{"formula": "AlTi3Ag3Co", "sg": "C222", "xc": "DFT-PBEsol", "magnetic moment [μB/atom]": 0.22}
{"formula": "NiMn2O8", "sg": "P-3", "case": "up-up-down spin configuration", "xc": "LDA+U", "magnetic moment [μB/atom]": 0.06}
{"formula": "CoMg3O4", "sg": "Cmmm", "xc": "DFT-PBEsol", "magnetic moment [μB/atom]": 0.38}
{"formula": "Fe2V2O7", "sg": "C2/c", "xc": "DFT-PBEsol", "magnetic moment [μB/atom]": 0.73}
{"formula": "Zr2Mn2CSi2", "sg": "I4/mmm", "xc": "HSEsol", "magnetic moment [μB/atom]": 1.04}
{"formula": "BaFeSO6", "sg": "P312", "xc": "hybrid DFT (HSE06)", "magnetic moment [μB/atom]": 0.22}
{"formula": "Cs2FeSe2O6", "sg": "R-3m", "xc": "DFT (r2SCAN)", "magnetic moment [μB/atom]": 0.36}
{"formula": "Au2TiHf", "sg": "C2/m", "case": "+3.6% [100] uniaxial strain", "xc": "DFT (LDA)", "magnetic moment [μB/atom]": 0.25}
{"formula": "Eu3HgSTe3", "sg": "R3m", "case": "+2% biaxial strain in the (11-20) plane", "xc": "DFT-PBEsol", "magnetic moment [μB/atom]": 2.61}
{"formula": "Ti3VCrN5", "sg": "R3m", "case": "-1% biaxial strain in the (0001) plane", "xc": "hybrid DFT (HSE06)", "magnetic moment [μB/atom]": 0.38}
{"formula": "MnMgCl4", "sg": "P2/m", "xc": "M11", "magnetic moment [μB/atom]": 0.83}
{"formula": "PdGd4O7", "sg": "C2/m", "xc": "optPBE-vdW", "magnetic moment [μB/atom]": 2.33}